Simulation summary

Crystal & Space group & System & Functional & Remark & Result \\
\hline
a-SiO2 (4.1 OH/nm²) & - & band of the bend of OH bonded to Si (mixed with the Si-O stretch of OH bonded to Si; the lower in wavenumber of 2 such; one mode per cell) at the reacting site before the step O-H* + O-SiCl3* → (O)2SiCl2* + HCl (earlier: SiCl4 binds at O-H and loses Cl as HCl), in-plane cell area of 1.5 nm² & DFT (PBEsol) & not checked against measurements; one small patch, and a learned potential made the glass & infrared intensity (per cell, field normal to the surface) 120 km/mol \\
silicon (100) surface (2×1) whose dimers each carry one hydrogen atom and one OH group, with all the groups on the same side of the row & - & C atom (bonded to 3 H and N; one of 10 alike) of intact adsorbed Ta(NMe2)5, surface coverage 0.85 nm⁻² & HSE06 ΔSCF on r2SCAN+rVV10 geometries & its lab check passed, but had no case like this & core-level C 1s binding energy (from the vacuum level of the adsorbate-free surface, calibrated to one measured line) 289.77 eV \\
bare Ru(0001) & - & MoCl5 adsorbed on a full inhibitor layer of ethanol (bound by EtOH → C2H5O* + ½ H2; 5.7 per nm²), 1.57 nm² cell & transition-state theory on optB88-vdW//r2SCAN+rVV10 & not checked against measurements; it binds more strongly between the inhibitors; the adsorbed precursor is ionized, so this holds only at about one per cell; with estimated vibrations & Arrhenius activation energy of molecular desorption (400 °C) 1.52 eV; log10 of the rate constant of molecular desorption in s⁻¹ (250 °C) 2.2; log10 of the rate constant of molecular desorption in s⁻¹ (400 °C) 5.5; log10 of the rate constant of molecular desorption in s⁻¹ (550 °C) 7.5 \\
amorphous InGaZnO4 of low density (5.24 g/cm³) & - & O atom (bonded to 1 In, 1 Ga and 1 Zn; 4.00 Å from the defect) at interstitial H (charge -1; as a hydroxyl; nearest metals Zn at 2.5 Å, In at 2.7 Å, Zn at 2.7 Å, Ga at 3.0 Å and Zn at 3.2 Å) & r2SCAN meta-GGA & such values missed their lab check; a learned potential made the glass; metals trap two of the electrons, and in HSE06 such forms are almost never as stable as charge +1; includes a lasting rearrangement of the glass & quadrupole coupling C_Q of ¹⁷O 4.50 MHz; field-gradient asymmetry η 0.29 \\
hydroxylated (-111)-oriented monoclinic HfO2 surface with 2.3 × 10¹⁴ terminal and 2.3 × 10¹⁴ bridging OH per cm² & - & band of the O-H stretch of hydrogen-bonded OH bonded to two Hf (one mode per cell) at the reacting site after the step O-H* + HfBr4 → O-HfBr3* + HBr, in-plane cell area of 1.3 nm² & r2SCAN+rVV10 & the product may have lower forms & mean length of the stretching bonds 1.000 Å; Cartesian force constant between the bond's two atoms (along the bond) 32.9 eV/Å²; hydrogen-bond length from H to O 1.72 Å \\
Mo & Im-3m & glide by [001] on the (100) slip plane & PBEsol on r2SCAN geometries & not checked against measurements & unstable stacking fault energy (relaxed only along the normal) 2961 mJ/m² \\
bare β-Si3N4(0001) & - & surface N atom (bonded to 2 Si, and to C of the adsorbate; 0.3 Å below the adsorbate-free surface's top heavy atom; one of 2 alike) beside intact adsorbed aniline, coverage 0.67 per nm² & r2SCAN ΔSCF on r2SCAN+rVV10 geometries & its lab check passed, but had no case like this; the surface is metastable, as it has a lower form & core-level N 1s binding energy (from the vacuum level of the adsorbate-free surface, calibrated to one measured line) 402.95 eV; core-level N 1s binding-energy shift (relative to the substrate's own line) 0.32 eV; initial-state part of the N 1s shift (relative to the substrate's own line) 0.11 eV; final-state (screening) part of the N 1s shift (relative to the substrate's own line) 0.21 eV \\
beta-NiAl & - & Ni antisite on the Al site & DFT (PBEsol) & not checked against measurements & relaxation volume -3.2 Å³; slope of the formation energy with tensile biaxial strain in the (001) plane 24 meV/%; slope of the formation energy with tensile strain under uniaxial stress along [100] 7 meV/% \\
non-crystalline In–Ga–Zn oxide with [In]:[Ga]:[Zn] = 4:2:3 & - & O atom (bonded to 3 In and 1 Zn; 3.04 Å from the defect) at interstitial H (charge +1; as a hydroxyl; nearest metals Zn at 2.3 Å, In at 2.4 Å, Ga at 2.5 Å, Zn at 2.7 Å and In at 3.0 Å) & HSE06 on r2SCAN geometries & such values missed their lab check; a learned potential made the glass; includes a lasting rearrangement of the glass & quadrupole coupling C_Q of ¹⁷O 4.39 MHz \\
surface-fluorinated α-Al2O3(0001), 15.3 F nm⁻² & - & ligand transfer F* + SiCl4 → Cl* + SiFCl3, which hands Cl to a top Al atom (originally bonded to 3 O and 3 F), surface area of 1.37 nm² per cell & transition-state theory on rev-vdW-DF2//r2SCAN+rVV10 & r2SCAN+rVV10 missed its lab check on barriers; a higher saddle may lie on the way; a surface atom is also pulled from its site & log10 of the rate of crossing the barrier in s⁻¹ (from the gas at 1 Torr, per free site, 150 °C) -30.2; log10 of the rate of crossing the barrier in s⁻¹ (from the gas at 1 Torr, per free site, 250 °C) -24.1; log10 of the rate of crossing the barrier in s⁻¹ (from the gas at 1 Torr, per free site, 350 °C) -19.9; log10 of the rate constant of crossing the barrier in s⁻¹ (from the adsorbed state, 150 °C) -21.9; log10 of the rate constant of crossing the barrier in s⁻¹ (from the adsorbed state, 250 °C) -15.4; log10 of the rate constant of crossing the barrier in s⁻¹ (from the adsorbed state, 350 °C) -10.9 \\
gas-phase dissociative ionization e⁻ + AlBr3(SMe2) → AlBr2(SMe2)⁺ + Br + 2 e⁻ & - & - & B2GP-PLYP-D3(BJ)//ωB97X-D3(BJ) & not checked against measurements & thermochemical threshold energy at 0 K 10.40 eV \\
electron-attachment-induced cleavage of vapor-phase OsO3F into neutral OsO2F and the atomic oxygen anion & - & - & r2SCAN-D4//ωB97X-D3(BJ) & not checked against measurements & thermochemical threshold energy at 0 K 2.83 eV \\
gas-phase reaction MoOF4 + Si(OH)(OSiH3)3 → Mo(OSi(OSiH3)3)(OH)F4 & - & second reactant: a molecular model of a lone silanol; surface modeled: silica & transition-state theory with Eckart tunneling on r2SCAN-D4//ωB97X-D3(BJ) (ωB97X-V for some structures) & not checked against measurements & log10 of the rate constant in cm³ molecule⁻¹ s⁻¹ (100 °C, high-pressure limit) -24.1; log10 of the rate constant in cm³ molecule⁻¹ s⁻¹ (200 °C, high-pressure limit) -22.6; log10 of the rate constant in cm³ molecule⁻¹ s⁻¹ (300 °C, high-pressure limit) -21.5; log10 of the rate constant in cm³ molecule⁻¹ s⁻¹ (400 °C, high-pressure limit) -20.7 \\
Se adatom on free-standing monolayer SnSe (puckered) & - & - & rev-vdW-DF2 & a carrier spreads over the cell; one charge is never the lowest in HSE06 (negative U); such values missed their lab check & transition level above valence band (0/-1) 0.55 eV; transition level below conduction band (0/-1) 0.46 eV; transition level relative to the vacuum level (0/-1) -3.99 eV; transition level above valence band (-1/-2) 0.64 eV; transition level below conduction band (-1/-2) 0.37 eV; transition level relative to the vacuum level (-1/-2) -3.89 eV \\
CuCl2 surface with (001) orientation & - & reaction Cu* + 2 Cl* + en(g) → Cu vacancy + CuCl2(en)(g) (en = ethylenediamine) at a top Cu atom (originally bonded to 4 Cl), surface area of 1.67 nm² per cell & r2SCAN+rVV10 & not checked against measurements; a lower magnetic state may exist & overall reaction energy per atom removed 1.63 eV \\
MoO2Br(ads) on β-Mo2N(001) (Mo/N-term.) & - & - & r2SCAN+rVV10//rev-vdW-DF2 & the same calculation in rev-vdW-DF2 missed its lab check on binding energies & harmonic free energy of adsorption at 10 Pa (200 °C) -4.31 eV; harmonic free energy of adsorption at 10 Pa (300 °C) -4.00 eV; harmonic free energy of adsorption at 10 Pa (400 °C) -3.70 eV \\
a regular Al-O bond near the interface of Al2O3 on Ge(001) & - & 0.9 Å into the amorphous Al2O3 from interface 1, the upper (001) face of Ge against Al2O3, total charge 0, reaction: Al-O + H2 → Al-H + H-O & r2SCAN+rVV10 & one path at one site in one model; the end is hardly a minimum; not checked against measurements & energy of the final state relative to the neutral site alone and H2 in the gas 2.22 eV \\
B in fcc Cu at the Σ = 11 symmetric tilt boundary, GB plane (113), rotation axis [1-10] & - & solute replacing Cu at 1.2 Å from the GB plane, coverage of 1 atom per 0.85 nm² & r2SCAN meta-GGA & this method missed its lab check & segregation energy from an interstitial site in bulk Cu (negative if bound) -0.21 eV \\
amorphous gallium-zinc oxide (2:1 Ga:Zn) & - & H atom (neighbours Zn at 1.71 Å (which has 3 O), Ga at 1.84 Å (3 O); nearest O at 2.47 and 2.51 Å) at an O vacancy holding one H (charge 0; as H on metal; the missing O was bonded to 2 Ga and 2 Zn; nearest metals Ga at 1.9 Å, Zn at 2.1 Å, Ga at 2.1 Å, Zn at 3.2 Å and Ga at 3.2 Å) & LAK on r2SCAN geometries & not checked against measurements; a learned potential made the glass; this form is never the stable one in HSE06 & isotropic ¹H hyperfine coupling 84 MHz; principal ¹H hyperfine value (smallest in size) 80.0 MHz; principal ¹H hyperfine value (middle in size) 81.0 MHz; principal ¹H hyperfine value (largest in size) 92.0 MHz \\
Mn at the coincidence-site interface formed by Cu(111) and wurtzite-type AlN(0001) with Al termination & - & solute coverage 1 atom per 0.72 nm², 13:9 coincidence cell, 13.9° rotation, AlN strained -2.2% and -2.2% & RPBE & the same calculation in r2SCAN missed its lab check; an idealized interface, with no sites tried inside the AlN; the host has moments that may be an artifact; the conductor would break within itself first & Rice-Wang change in the work of separation per solute atom (negative if embrittling) (solute on the Cu fracture surface) 0.14 eV \\